{"compound": "cubic intermetallic PuZn2", "space_group": "Fd-3m", "method": "mBEEF", "density of states within about 0.2 eV of the Fermi energy [states/eV per atom]": 1.607, "degree of spin polarisation around E_F [%]": 50.59, "maximum local spin moment [μB]": 5.569}
{"compound": "triclinic Mn2FePtNi4Pd4", "space_group": "P1", "method": "r2SCAN", "calculated band-gap energy [eV]": 0.0}
{"compound": "La2S2Te", "space_group": "P-3m1", "method": "HSE06", "calculated minimum direct band gap [eV]": 3.057}
{"compound": "tetragonal intermetallic La2Zn5Sn3", "space_group": "P-4m2", "method": "r2SCAN", "mean atomic volume [A^3/atom]": 23}
{"compound": "rhombohedral SrFeBi2O6 (strontium iron bismuth oxide)", "space_group": "R3", "system": "+3% uniaxial strain parallel to [0001]", "method": "HSE06", "calculated band-gap energy [eV]": 0.3}
{"compound": "cubic intermetallic TaTi2", "space_group": "Fd-3m", "method": "PBEsol", "formation enthalpy [eV per atom]": 0.2}
{"compound": "Mg2AlBiO6", "space_group": "R3", "system": "+1.6% biaxial strain in the (0001) plane, other dimensions held", "method": "r2SCAN", "energy difference ΔE with respect to the unstrained lattice [meV/atom]": 6.574, "⟨σ_∥⟩ (tension positive) [GPa]": 6.483}
{"compound": "tetragonal intermetallic HfTa3Cr4", "space_group": "P4/mmm", "method": "r2SCAN", "density of states within about 0.2 eV of the Fermi energy [states/eV per atom]": 1.333}
{"compound": "monoclinic C3HClTe3", "space_group": "P21/c", "method": "DSH", "calculated band-gap energy [eV]": 1.9}
{"compound": "tetragonal Rb2NiF5 (rubidium nickel fluoride)", "space_group": "P4/mmm", "system": "ferromagnetic configuration", "method": "HSE06", "calculated band-gap energy [eV]": 2.7}
{"compound": "hexagonal Zr2S (zirconium sulfide)", "space_group": "P63/mmc", "system": "pressure: 10 GPa", "method": "r2SCAN", "density of states within about 0.2 eV of the Fermi energy [states/eV per atom]": 0.376}
{"compound": "hexagonal intermetallic MgZrPd2", "space_group": "P63/mmc", "method": "optPBE-vdW", "formation enthalpy [eV per atom]": -0.7}
{"compound": "rhombohedral In2Al5P3As4", "space_group": "R3m", "system": "pressure: 4 GPa", "method": "HSE06", "calculated band-gap energy [eV]": 1.3}
{"compound": "rhombohedral AuVO3 (gold vanadium oxide)", "space_group": "R-3", "method": "PBEsol", "remark": "without LO-TO splitting", "highest Γ-point phonon frequency [cm⁻¹]": 746}
{"compound": "monoclinic Si2CGe", "space_group": "C2/m", "method": "LDA", "remark": "doubtful: it includes the strain energy of another functional's geometry", "formation enthalpy [eV per atom]": 1.0}
{"compound": "hexagonal SnTe2 (tin telluride)", "space_group": "P63mc", "method": "r2SCAN+D3(BJ)", "remark": "doubtful", "mean atomic volume [A^3/atom]": 32}